Simulation summary

## (110)-oriented tetragonal CNTiZr surface (P4/mmm, tetragonal), 4.5-Å-thick slab
r2SCAN+rVV10 results
remark: doubtful
vacuum work function: 2.74 eV